Computed values

We ran HSE06@PBE on Na4PtPdC4 in P-3m1 and found that its calculated band gap is 1.30 eV.
We ran r2SCAN meta-GGA on Cd₂MgTe₃ in I4̄m2 and found that its elastic constant C33 is 49.78 GPa, its elastic constant C44 is 19.55 GPa, its Poisson's ratio (Hill average) is 0.342, its longitudinal speed of sound in a polycrystal is 3.398 km/s, its transverse speed of sound in a polycrystal is 1.667 km/s and its elastic Debye temperature is 170.8 K.
We ran HSE06@PBE on CdZnS₂ in P3m1 and found that its calculated band gap is 2.44 eV.
We ran PET-OMat-S (machine-learned potential) on WMo₂ in P3̄m1 (+3.6% biaxial strain in the (0001) plane) and found that its energy relative to the unstrained cell is 53.15 meV/atom and its mean in-plane stress, positive in tension is 14.56 GPa.